DFT results

clean copper (111) versus OH-terminated amorphous SiO₂ (4.1 OH/nm²), initial uptake of bis(cyclopentadienyl)cobalt after the inhibitor aniline (100 Pa; a layer with a one-molecule gap in each cell wherever it stays), precursor pressure of 10 Pa
functional: transition-state theory on rev-vdW-DF2//r²SCAN+rVV10 (no better than guessing on published processes)
remark: this method missed its lab check on sticking probabilities; first steps on ideal surfaces, not a film's selectivity; one patch of a glass that a learned potential made; the slab has a lower form; this approach missed its lab check on selectivity; uptake on Cu(111) is rough
log10 of the Cu(111)/SiO₂ uptake rate ratio at 150 °C: 6.7
log10 of the Cu(111)/SiO₂ uptake rate ratio at 250 °C: 4.2
log10 of the Cu(111)/SiO₂ uptake rate ratio at 350 °C: 2.6